Computed values

DFT (r2SCAN) gives tetragonal UCoGe3 (space group I4mm) a net moment of 0.00 μB per atom.
r²SCAN+rVV10 predicts that tetragonal Hf3Rh4Hg2 (space group I4/mmm) has a net moment of 0.00 μB per atom.
DFT (r2SCAN) predicts that orthorhombic LaTh2GaAs2 (space group Imm2) has a net moment of 0.00 μB per atom.
DFT (r2SCAN) predicts that tetragonal NaPdH (space group I4/mmm) has a net moment of 0.00 μB per atom.
HSE06+D3 gives rhombohedral YOAt (space group R-3m) a net moment of 0.00 μB per atom.
r²SCAN+U gives cubic Sr2NiTiO6 (space group Fm-3m) a net moment of 0.00 μB per atom.
DFT (r2SCAN) gives orthorhombic Ac2HfTe5 (space group Pnma) a net moment of 0.00 μB per atom.
DFT (r2SCAN) gives LiMg2F5 (space group Pmn21) a net moment of 0.00 μB per atom.
HSE06+D3 predicts that chalcopyrite CuGaS2 (space group I-42d) has a net moment of 0.00 μB per atom.
DFT (r2SCAN) gives monoclinic Ti6CP2 (space group C2/m) a net moment of 0.00 μB per atom.
DFT (r2SCAN) predicts that orthorhombic GdCoGe (space group Pnma) has a net moment of 0.00 μB per atom.
DFT (r2SCAN) gives hexagonal Ti2WAl2C4 (space group P6_3/mmc) a net moment of 0.00 μB per atom.
r²SCAN+D4 gives trigonal Sc2HfO4I2 (space group P-3m1) a net moment of 0.00 μB per atom.
DFT (r2SCAN) gives L21 Cu2MnAl a net moment of 0.94 μB per atom. In the lab, Cu2MnAl (Fm-3m) shows a saturation moment per atom of 1 μB (extrapolated to 0 K).
DFT (r2SCAN) predicts that monoclinic Cs2W2O7 (space group C2/c) has a net moment of 0.00 μB per atom.
DFT (r2SCAN) predicts that Ti2IrCuSn2 (space group I-42d) has a net moment of 0.00 μB per atom.
r²SCAN+rVV10 gives trigonal Tl2Sb4O9 (space group P3) a net moment of 0.00 μB per atom.
r²SCAN+rVV10 gives LiGaSi (space group F-43m) a net moment of 0.00 μB per atom.
DFT (r2SCAN) gives orthorhombic ordered AlAs0.8P0.2 (space group Cmc2_1) a net moment of 0.00 μB per atom.
DFT (r2SCAN) gives KTcO4 (space group Pnma) a net moment of 0.00 μB per atom.
DFT (r2SCAN) predicts that tetragonal SrTiRh (space group P4/nmm) has a net moment of 0.00 μB per atom.
vdW-DF3-opt2 gives rhombohedral CsSbO3 (space group R-3) a net moment of 0.00 μB per atom.
DFT (r2SCAN) gives tetragonal Ir5Ga4Sn (space group P4/mmm) a net moment of 0.00 μB per atom.
DFT (r2SCAN) predicts that Cu3Au-type ZrIr3 has a net moment of 0.00 μB per atom.